Simulation summary

compound; system; functional; remark; ¹⁷O quadrupolar coupling constant C_Q [MHz]
InGaZnO4 in the amorphous state; "O atom (bonded to 2 In, 1 Ga and 1 Zn; 3.12 Å from the defect) at an O vacancy holding one H (charge -1; as H on metal; the missing O was bonded to 2 Ga and 1 Zn; nearest metals Zn at 1.6 Å, Ga at 1.8 Å, Ga at 1.9 Å, Zn at 3.2 Å and In at 3.3 Å)"; HSE06 on r2SCAN geometries; "such values missed their lab check; a learned potential made the glass; it may ionize in a larger cell; metals trap two of the electrons, and in HSE06 such forms are almost never as stable as charge +1"; 2.18